Simulation summary

DD-r²SCAN gives a Ta–Ba defect pair (TaHf–BaHf) in monoclinic HfO2 (total spin moment of 1 μB in the +2 charge state and 0 μB in the +1 charge state) (remark: from an extrapolated curve; such values missed their lab check) an E_rel (q = +2, from the q = +1 geometry) of 1.22 eV and a HR factor, q = +2, starting at the q = +1 geometry of 41.